Computed values

## tin zinc antimonide Sn2ZnSb2 [No. 156]
PBEsol results
density: 6.759 g cm⁻³
mean NN distance: 2.939 angstrom
unit-cell parameter a: 4.269 angstrom
unit-cell parameter c: 8.502 angstrom
mean first-shell distance at the Sn site: 3.053 angstrom

## intermetallic VAu2 [No. 191]
PBEsol results
remark: not the ground state; doubtful
density: 15.30 g cm⁻³
mean NN distance: 2.649 angstrom
unit-cell parameter a: 4.572 angstrom
unit-cell parameter c: 2.668 angstrom
mean distance d_avg of the 14 nearest atoms from the V site: 2.916 angstrom

## InGaAl2Sb4 [R3m]
r²SCAN results
density: 4.898 g cm⁻³
mean NN distance: 2.686 angstrom
unit-cell parameter a: 4.428 angstrom
unit-cell parameter c: 43.45 angstrom
mean distance d_avg of the 4 nearest atoms from the Sb site: 2.714 angstrom

## intermetallic Ti5Mo4Cu [No. 123]
r²SCAN results
density: 7.350 g cm⁻³
mean NN distance: 2.703 angstrom
unit-cell parameter a: 3.167 angstrom
unit-cell parameter c: 15.46 angstrom
mean distance d_avg of the 8 nearest atoms from the Cu site: 2.721 angstrom

## intermetallic Mo2FePt9 [No. 123]
r²SCAN results
density: 18.30 g cm⁻³
mean NN distance: 2.762 angstrom
unit-cell parameter a: 3.922 angstrom
unit-cell parameter c: 11.82 angstrom
mean distance d_avg of the 12 nearest atoms from the Mo site: 2.780 angstrom

## intermetallic Nb3Zn2 [No. 139]
r²SCAN results
density: 8.116 g cm⁻³
mean NN distance: 2.763 angstrom
unit-cell parameter a: 3.351 angstrom
unit-cell parameter c: 14.92 angstrom
mean distance d_avg of the 14 nearest atoms from the Zn site: 2.982 angstrom

## francium rubidium potassium chloride FrRbK2Cl4 [No. 10]
HSE06 results
density: 2.994 g cm⁻³
mean NN distance: 3.251 angstrom
unit-cell parameter a: 8.124 angstrom
lattice parameter b: 4.677 angstrom
unit-cell parameter c: 8.172 angstrom
lattice angle β of the conventional cell: 109.3 deg

## intermetallic MoAg [No. 51]
r²SCAN results
density: 10.41 g cm⁻³
mean NN distance: 2.678 angstrom
unit-cell parameter a: 4.605 angstrom
lattice parameter b: 2.688 angstrom
unit-cell parameter c: 5.253 angstrom
mean distance d_avg of the 12 nearest atoms from the Ag site: 2.863 angstrom